{"formula": "amorphous HfO2 with 6.7 OH/nm²", "case": "reaction Ru(tmm)(CO)3 → Ru(tmm)(CO)2* + CO (Ru(tmm)(CO)3 = tricarbonyl(trimethylenemethane)ruthenium) at a full inhibitor layer of (dimethylamino)trimethylsilane (bound by SiMe3(NMe2) + H* → SiC3H9* + C2H7N; 2.5 per nm²), 1.19 nm² of surface per supercell", "xc": "optB88-vdW//r2SCAN+rVV10", "remark": "not checked against measurements; one patch of a glass that a learned potential made; the separated products may be too high", "reaction energy (from the separated reactants to the separated products) [eV]": 1.63}
{"formula": "single Co atom on freestanding 1H-WSe2 monolayer with two adjacent Se column vacancies (four Se atoms missing)", "case": "at the saddle point for penetration through the sheet", "xc": "r2SCAN+rVV10", "deformation energy of the sheet [eV]": 2.31}
{"formula": "C-on-Si substitutional center near the interface of SiO2 with the polar basal planes of 4H-SiC", "case": "in 4H-SiC at a depth of 1.4 Å from its C-face (000-1) interface with SiO2 (no. 2), 4 C in the site's first shell", "xc": "TASK", "remark": "one site in one model; shallow levels aren't counted; includes a wider rearrangement of the stack", "stable charge with the Fermi level at the VBM of 4H-SiC [e]": 2, "stable charge with the Fermi level at the CBM of 4H-SiC [e]": 0.00}
{"formula": "substitutional nitrogen impurity (N_O) in amorphous In-Ga-Zn-O of composition In:Ga:Zn = 1:2:1", "case": "O site, original bond lengths 1.99 Å (Zn), 2.16 Å (In), 2.18 Å (Ga), 2.23 Å (In)", "xc": "HSE06 (relaxed in HSE06)", "remark": "a learned potential made the glass; not checked against measurements, and a related check on crystals missed; one site in one model", "transition level below conduction band (+1/0) [eV]": 2.06, "transition level below conduction band (0/-1) [eV]": 0.63, "transition level above valence band (+1/-1) [eV]": 1.42, "transition level above valence band (+1/0) [eV]": 0.71, "transition level above valence band (0/-1) [eV]": 2.13}